DFT (r2SCAN) run on CaRuO₄ (No. 13) finished: crystallographic density Dx = 4.65 g/cm3, ΔE vs. competing phases = 24 meV atom⁻¹, cohesive energy of the solid = 5.07 eV/atom
r2SCAN+rVV10 run on Y₂AuIn (No. 225) finished: crystallographic density Dx = 8.25 g/cm3, ΔE vs. competing phases = 70 meV atom⁻¹, cohesive energy of the solid = 4.51 eV/atom, total density of states (TDOS) at EF = 0.51 per eV per atom
DFT (r2SCAN) run on BaAu₂S₂ (No. 141) finished: crystallographic density Dx = 7.29 g/cm3, ΔE vs. competing phases = -61 meV atom⁻¹, cohesive energy of the solid = 4.04 eV/atom
DFT (r2SCAN) run on Ti₅Ge₂Sb₂ (No. 64) finished: crystallographic density Dx = 6.43 g/cm3, ΔE vs. competing phases = -3 meV atom⁻¹, cohesive energy of the solid = 4.70 eV/atom, total density of states (TDOS) at EF = 0.56 per eV per atom
r2SCAN+rVV10 run on LiCdInSe₃ (No. 8) finished: crystallographic density Dx = 4.90 g/cm3, ΔE vs. competing phases = 9 meV atom⁻¹, cohesive energy of the solid = 3.20 eV/atom
r2SCAN+rVV10 run on Ga₂GeSe (No. 122) finished: crystallographic density Dx = 5.15 g/cm3, ΔE vs. competing phases = -1 meV atom⁻¹, cohesive energy of the solid = 3.55 eV/atom
DFT (r2SCAN) run on Sc₂ZrN₃ (No. 139) finished: crystallographic density Dx = 5.33 g/cm3, ΔE vs. competing phases = 2 meV atom⁻¹, cohesive energy of the solid = 6.83 eV/atom, total density of states (TDOS) at EF = 0.18 per eV per atom
DFT (r2SCAN) run on CaV₄Se₈ (No. 216) finished: crystallographic density Dx = 4.87 g/cm3, ΔE vs. competing phases = 137 meV atom⁻¹, cohesive energy of the solid = 4.16 eV/atom